Formula, Symmetry, Method, Remark, Result
Ta2Nb4C3, P3m1, DFT-PBEsol, -, K0 246 GPa
Ba-Au-Sn compound BaAuSn, P-6m2, DFT-HSE06, doubtful: it includes the strain energy of another functional's geometry, E_f -0.72 eV atom⁻¹
Al2As2In3P3, Imm2, DFT (LDA), -, E_f -0.34 eV atom⁻¹
CHfN3Ti3, Pm-3m, r2SCAN+rVV10, doubtful: it includes the strain energy of another functional's geometry, E_f -1.84 eV atom⁻¹